* TaMoS3Se [R3m], neutral Se-on-S antisite (site 2 of 3), 24-atom cell, from the pure elements: rVV10 formation energy 0.70 eV
* intermetallic VZnGa2 [I-4m2]: MVS density of states within about 0.2 eV of the Fermi level 0.446 states/eV per atom, mean Fermi velocity 4.095 10⁵ m/s
* intermetallic Pd2Cu2Sn(010) slab [C2/m], 8.0 Å film: r2SCAN mean distance to the nearest neighbour 2.597 Å, distance between the film's outermost nuclei 6.468 Å, shortest distance between two atoms 2.493 Å
* intermetallic RuCoNi2 [R-3m]: PBEsol formation energy 0.14 eV per atom
* SbSe2 [C2/m], freestanding sheet, 1 layer: HSE12s theoretical smallest direct gap 2.307 eV
* Hf7TaC6N2 [Cm], neutral C-site vacancy (VC) (site 4 of 6), 48-atom cell: r2SCAN density of states within about 0.4 eV of the Fermi level 0.183 states/eV per atom
* intermetallic Ta2Au [P-1]: rMS-RPBEl theoretical band gap 0.00 eV
* Sr2Pd6BSi [C2/m]: r2SCAN density of states within about 0.4 eV of the Fermi level 0.380 states/eV per atom
* CaPdSeO6 [P312], neutral H interstitial (H_i), 27-atom cell: AM05 net spin moment of the cell 1 μB, largest spin moment on one atom 0.544 μB
* C11b Ti2Pd: HISS density of states within about 0.4 eV of the Fermi level 0.486 states/eV per atom
* intermetallic CaLa, (110)-oriented slab, about 10 Å thick ({100} on the underlying cubic axes): PBEsol work function 2.84 eV
* CaBiO3 (calcium bismuth oxide) [P21/c]: PBEsol theoretical band gap 0.71 eV
* Ra2MgMoO6 [Fm-3m], neutral Ra vacancy, 30-atom cell, from the pure elements: r2SCAN formation energy 9.43 eV
* intermetallic MnAl(100) slab [Pmma], 8.5 Å film: HSE06 (remark: doubtful) work function 4.70 eV
* phi-AgIn2, Cu-for-Ag substitution (CuAg), 1 in 8: HSE06 density of states within about 0.4 eV of the Fermi level 0.338 states/eV per atom
* PbGeI4 [C2/m], freestanding sheet, 2 layers: HSE06 theoretical smallest direct gap 3.019 eV